Computed values

We ran PBEsol ΔSCF on r²SCAN+rVV10 geometries on a surface Cu atom (bonded to 9 Cu, and to Mo of the adsorbate; 0.2 Å below the adsorbate-free surface's top heavy atom) beside the adsorbed product of the step MoF6 → MoF5* + F* on bare Cu(111) (coverage 1.14 per nm²) (remark: its lab check passed, but had no case like this; may be in another magnetic state; the product may have lower forms) and found that its Cu 2p3/2 BE (vs. EF, one-point calibration to experiment) is 932.73 eV and its copper 2p3/2 core-electron binding energy shift (ΔCEBE) from the same level in the substrate is -0.08 eV.